DFT results

Crystal & Space group & System & Functional & Remark & Computed band gap [eV] & expt. \\
\hline
CdZnS$_2$ & P3m1 & - & HSEsol & - & 2.41 & - \\
Cr2O3 & Immm & - & DFT-HSE06 & not the ground state & 2.79 & Cr2O3 (R-3c): band gap = 3.3 eV (crystalline) \\
FeCuIr$_4$Al$_8$ & Pmmm & - & DFT (LDA) & - & 0.00 & - \\
LaNb$_2$O$_6$ (110) surface & C2/m & 14.7 Å film & BEEF-vdW & - & 0.60 & - \\
Al$_2$Ga$_2$PAs$_2$Sb & P1 & - & DFT-HSE06 & - & 1.61 & - \\
CaGaAsO & P6$_3$mc & - & r²SCAN+D3(BJ) & - & 2.09 & - \\
IrPTe (010) surface & Pmn2$_1$ & 14.7 Å film & DFT-HSE06 & - & 0.00 & - \\
V4Mo5 & C2/m & (110) surface, 14.9 Å film & vdW-DF2 & - & 0.00 & - \\